DFT results

RbNaTl2I4 [P2/m]
functional: r2SCAN + spin-orbit coupling
valence-band spin splitting: 0.00 meV
valence-band spin-splitting strength α_v: 0.00 eV Å
CB spin splitting: 0.00 meV
spin-splitting parameter α of the conduction band: 0.00 eV Å

Au2PdIn [P4/mmm]
functional: r2SCAN
Fermi-level density of states g(E_F) in the presence of SOC: 0.44 per eV per atom

PtLaBN [#129]
functional: r2SCAN
worst-axis ρ_0λ: 16.2 ×10⁻¹⁶ Ω m²

Al10Os2Lu [#63]
functional: r2SCAN
Os–Al nearest-neighbor distance: 2.55 angstrom
distance between nearest aluminum atoms: 2.62 angstrom
Lu–Al nearest-neighbor distance: 3.10 angstrom

Ru3La2 [#43]
functional: r2SCAN
electric field gradient V_zz at La: 9.42 ×10²¹ V/m²
EFG asymmetry parameter η at the La site: 0.66
size of the La NMR quadrupolar coupling C_Q: 46.9 MHz
highest nuclear quadrupole resonance frequency of lanthanum: 9.60 MHz

Ga12FeHo4 [#229]
functional: r2SCAN
formation enthalpy: -0.56 eV per atom

DyGdCCl2 [#156]
functional: r2SCAN+rVV10
Dy–C nearest-neighbor distance: 2.53 angstrom
Gd–C nearest-neighbor distance: 2.55 angstrom
Dy–Cl nearest-neighbor distance: 2.75 angstrom
Gd–Cl nearest-neighbor distance: 2.78 angstrom

U2N2Se [#164]
functional: r2SCAN
magnitude of m_s(U) with SOC: 1.40 μ_B

CuErSrS3 [#63]
functional: r2SCAN
VB1–VB2 splitting: 0.00 eV

Rb6IBr5 [#12]
functional: r2SCAN + spin-orbit coupling
valence-band spin splitting: 0.00 meV
valence-band spin-splitting strength α_v: 0.00 eV Å
CB spin splitting: 0.00 meV
spin-splitting parameter α of the conduction band: 0.00 eV Å

SnRuIrO6 [P42nm]
functional: r2SCAN
effective density of states at the valence band edge at room temperature: 1.8e+20 cm^-3
splitting between the top valence band and the next same-spin band: 0.00 eV
magnitude of the VBM offset between spin channels: 0.26 eV

Al3Au9Sr2 [#15]
functional: r2SCAN
Fermi-level density of states g(E_F) in the presence of SOC: 0.33 per eV per atom

CuPtIrHf [#47]
functional: r2SCAN
real part of the dielectric constant at a wavelength of 633 nm: 17
optical dielectric constant (imaginary part, 633 nm): 36

Au2Ba3Sb2 [#12]
functional: r2SCAN+rVV10
number of electrons in occupied 5p states per Sb atom: 4.4
antimony 5p band centre (filled states only, Fermi level at zero): -2.22 eV

U2BaCs2O7 [#139]
functional: r2SCAN+U
formation enthalpy: -3.17 eV per atom

Nb4Co2In5 [P2/m]
functional: r2SCAN
Nb-4d N(E_F) per eV per Nb atom: 0.58
Co-3d N(E_F) per eV per Co atom: 0.36
In-5s N(E_F) per eV per In atom: 0.014
In-5p N(E_F) per eV per In atom: 0.11

C18H14O [#4]
functional: r2SCAN+rVV10
electric field gradient V_zz at O: -16.0 ×10²¹ V/m²
EFG asymmetry parameter η at the O site: 0.95
size of the O NMR quadrupolar coupling C_Q: 9.93 MHz
highest nuclear quadrupole resonance frequency of oxygen: 2.65 MHz

BaTa2O3(AsO4)2 [R-3m]
functional: r2SCAN shifted to the HSE06 gap
refractive index extrapolated to infinite wavelength: 1.84
optical dielectric constant: 3.39
refractive index at a wavelength of 589 nm: 1.88
zero-frequency electronic birefringence Δn(0): 0.012
birefringence value (Δn) at λ = 589 nm: 0.020
reciprocal dispersive power: 32

Cu3LaSi2 [#12]
functional: r2SCAN
plasma frequency: 3.75 eV
root-mean-square Fermi velocity: 5.35 ×10⁵ m/s
ρ_0λ product: 20.1 ×10⁻¹⁶ Ω m²
lowest plasma frequency ω_p: 2.78 eV
maximum plasma frequency: 4.50 eV
ρ_0λ along the best axis: 15.1 ×10⁻¹⁶ Ω m²

InSbBr6 [#5]
functional: r2SCAN+rVV10
elastic stiffness C44: 5.3 GPa
elastic stiffness C55: 5.4 GPa
elastic stiffness C66: 8.5 GPa
elastic stiffness C15: 0.2 GPa
elastic stiffness C25: -0.6 GPa
elastic stiffness C35: -0.4 GPa

UNaK2Br6 [#14]
functional: r2SCAN+U
width of the fully spin-polarized energy window below the VBM: 2.54 eV
E_CBM(opposite spin) − E_CBM: 0.22 eV

TaI2Br2 [#71]
functional: r2SCAN+rVV10
electron effective mass along c: 1.2 m_0
electron effective mass along a: 2.2 m_0
effective electron mass in the b direction: 3.1 m_0

Mn4Nd8Ba5O21 [#87]
functional: r2SCAN+U
n-type DOS effective mass: 2.3 m_0
electron effective density of states (Nc) at room temperature: 9e+19 cm^-3
ΔE to next CB (same spin): 0.30 eV
hole effective mass: 18 m_0
hole density-of-states effective mass: 14 m_0
effective density of states at the valence band edge at room temperature: 1.2e+21 cm^-3

Pt2Ca3Sr4 [#12]
functional: r2SCAN
volume: 37.4 Å3/atom